Computed values

We ran DFT-HSE06 on Ag2Co2TeO6 (space group C2/m) and found that its net magnetic moment is 0.55 μB per atom.

When AlCoRhRu(11-20) (space group P3m1) (5.4 Å thin film) is calculated with DFT-PBEsol, the density of states within about 0.2 eV of the Fermi level is 1.171 states/eV per atom, the spin polarisation near the Fermi level is -14.25 % and the largest spin moment on one atom is 1.883 μB.

We ran rev-vdW-DF2 on a neutral Al-on-Ir antisite in MgIrRhAl (space group F-43m) (32-atom cell, from the pure elements) (remark: doubtful: it includes the strain energy of another functional's geometry) and found that its formation energy is 0.73 eV.

When Zr2Ir3In2 (space group R-3m) is calculated with DFT-HSE06, the elastic constant C33 is 260.0 GPa, the elastic constant C44 is 50.47 GPa and the Poisson's ratio (Hill average) is 0.334.

We ran SOGGA on a neutral Au vacancy (next to 11 Au, 1 Ba and 1 Zn) in BaAu11Zn (space group P-1) (26-atom cell, from the pure elements) (remark: doubtful: it includes the strain energy of another functional's geometry) and found that its formation energy is 0.70 eV.

When a Hf dopant on a W site (6-fold site) in Al<sub>2</sub>C<sub>4</sub>W<sub>3</sub>Zr<sub>3</sub> (space group P-3m1) (substituted fraction x = 1/12) is calculated with DFT-r2SCAN, the density of states within about 0.4 eV of the Fermi level is 0.334 states/eV per atom.

We ran HISS on the (10-10) surface of Mg2MnNi3 (space group P63/mmc) (4.2 Å film) and found that its calculated band gap is 0.00 eV.

We ran DFT-PBEsol on Ir substituting for Pt (next to 2 Ga and 10 Pt) in Pt8Ga (space group I4/mmm) (1 in 24) and found that its density of states within about 0.4 eV of the Fermi level is 0.981 states/eV per atom.

We ran HSE12s on a 2D form of S<sub>6</sub>Sn<sub>2</sub>Te (space group P-31m) (4 monolayers) and found that its calculated smallest direct gap is 2.108 eV.

We ran MACE-MPA-0 (machine-learned potential) on AgLaY<sub>4</sub> (space group P4/mmm) and found that its shear modulus (Hill average) is 20.47 GPa, its Young's modulus (Hill average) is 52.55 GPa, its elastic constant C11 is 73.60 GPa, its elastic constant C12 is 19.14 GPa, its elastic constant C13 is 32.34 GPa and its elastic constant C33 is 50.74 GPa.

We ran MS-B86bl on ordered Sn<sub>1.5</sub>Ge<sub>2.5</sub>C (space group Imm2) (remark: doubtful: it includes the strain energy of another functional's geometry) and found that its formation energy is 0.56 eV per atom.

We ran DFT (LDA) on Al<sub>2</sub>S<sub>2</sub>Se (space group I4<sub>1</sub>md) and found that its formation energy is -1.04 eV per atom.

When vysotskite (PdS) (space group P42/m) is calculated with DFT (LDA), the calculated gap between filled and empty levels is 0.000 eV.

When neutral antisite Zn on the Mg sublattice in ordered CaMg<sub>1.5</sub>Zn<sub>0.5</sub> (space group R-3m) (simulation box of 24 atoms) is calculated with DFT-HSE06, the density of states within about 0.4 eV of the Fermi level is 0.528 states/eV per atom.

When Sn2SiGe5C2 (space group Cm) is calculated with BLYP, the density of states within about 0.4 eV of the Fermi level is 0.127 states/eV per atom.

When Mg3Y3IrAgCu (space group P3) is calculated with DFT-r2SCAN, the density of states within about 0.4 eV of the Fermi level is 0.725 states/eV per atom.